crystal	symmetry	system	functional	remark	result
rhombohedral AlAs2B(11-20) surface	No. 160	3.7 Å thick film	hybrid DFT (HSE06)	-	IP 5.90 eV
tetragonal Ge3MoSi3W2(110) surface	No. 107	9.2 Å thick film	HSE12s	doubtful: it includes the strain energy of another functional's geometry	surface energy γ 2.27 J/m^2